DFT results

Formula; System; Functional; Remark; Result
amorphous In-Ga oxide (In:Ga = 1:1); "In atom (bonded to 5 O; 3.74 Å from the defect) at an O vacancy with one H 3.4 Å away (charge -1; as H on metal; the missing O was bonded to 3 In and 1 Ga; the metals nearest to the vacant site are In at 1.5 Å, In at 2.0 Å, Ga at 2.2 Å, In at 3.3 Å and Ga at 3.6 Å)"; DFT-r2SCAN; "such values missed their lab check, which had only other elements; a learned potential made the glass; metals trap two of the electrons, and in HSE06 such forms are almost never as stable as charge +1"; "C_Q (e²qQ/h) of ¹¹⁵In 139 MHz; asymmetry η_Q of the quadrupole coupling tensor 0.62"
amorphous In-Zn oxide (In:Zn = 2:1); "In atom (bonded to 6 O; to 5 O without the defect; 2.76 Å from the defect) at interstitial H (charge -1; as a hydroxyl; nearest metals In at 2.6 Å, In at 2.8 Å, In at 2.8 Å, In at 2.8 Å and In at 3.2 Å)"; HSE06 on r2SCAN geometries; "such values missed their lab check, which had only other elements; a learned potential made the glass; it may ionize in a larger cell; metals trap two of the electrons, and in HSE06 such forms are almost never as stable as charge +1; includes a lasting rearrangement of the glass; the sign means little, as η is near 1"; C_Q (e²qQ/h) of ¹¹⁵In -118 MHz
amorphous In-Zn-O with In:Zn = 5:1; In atom (bonded to 6 O at 2.08 to 2.47 Å), pristine, quenched model 3; r2SCAN with semicore states; "such values missed their lab check, which had only other elements; a learned potential made the glass"; C_Q (e²qQ/h) of ¹¹⁵In -201 MHz
amorphous In-Ga-O with In:Ga = 3:1; In atom (bonded to 6 O at 2.13 to 2.35 Å), pristine, quenched model 6; LAK on r2SCAN geometries; "such values missed their lab check, which had only other elements; a learned potential made the glass"; C_Q (e²qQ/h) of ¹¹⁵In 78 MHz
amorphous InGaZnO4 (cooled at 3 K/ps); "In atom (bonded to 5 O; to 4 O without the defect; 3.52 Å from the defect) at an O vacancy holding one H (charge -1; as H on metal; the missing O was bonded to 3 Ga; nearest metals Ga at 1.7 Å, Ga at 2.0 Å, Ga at 2.2 Å, Ga at 3.0 Å and Zn at 3.3 Å)"; DFT-r2SCAN; "such values missed their lab check, which had only other elements; a learned potential made the glass; metals trap two of the electrons, and in HSE06 such forms are almost never as stable as charge +1"; "C_Q (e²qQ/h) of ¹¹⁵In -153 MHz; asymmetry η_Q of the quadrupole coupling tensor 0.52"
amorphous In-Ga oxide (In:Ga = 1:5); "In atom (bonded to 5 O; to 6 O without the defect; 2.55 Å from the defect) at an O vacancy holding two H (charge +2; as one H on metal and a hydroxyl; the missing O was bonded to 1 In and 2 Ga; nearest metals Ga at 1.8 Å, Ga at 1.9 Å, In at 2.5 Å, Ga at 3.2 Å and Ga at 3.6 Å)"; HSE06 on r2SCAN geometries; "such values missed their lab check, which had only other elements; a learned potential made the glass; the sign means little, as η is near 1"; C_Q (e²qQ/h) of ¹¹⁵In 325 MHz
amorphous In-Ga-Zn oxide (In:Ga:Zn = 10:1:1); "In atom (bonded to 5 O; 3.18 Å from the defect) at an O vacancy holding one H (charge -1; as H on metal; the missing O was bonded to 4 In; nearest metals In at 1.7 Å, In at 1.9 Å, In at 2.6 Å, In at 2.6 Å and In at 4.0 Å)"; HSE06 on r2SCAN geometries; "such values missed their lab check, which had only other elements; a learned potential made the glass; it may ionize in a larger cell; metals trap two of the electrons, and in HSE06 such forms are almost never as stable as charge +1"; C_Q (e²qQ/h) of ¹¹⁵In -161 MHz
amorphous phase of In-Ga-Zn-O with 1:3:6 cation stoichiometry; "In atom (bonded to 4 O; 3.06 Å from the defect) at an O vacancy holding one H (charge -1; as H on metal; the missing O was bonded to 4 Zn; nearest metals Zn at 1.6 Å, Zn at 1.8 Å, Zn at 1.8 Å, Zn at 2.3 Å and Zn at 3.1 Å)"; DFT-r2SCAN; "such values missed their lab check, which had only other elements; a learned potential made the glass; metals trap two of the electrons, and in HSE06 such forms are almost never as stable as charge +1"; "C_Q (e²qQ/h) of ¹¹⁵In 165 MHz; asymmetry η_Q of the quadrupole coupling tensor 0.50"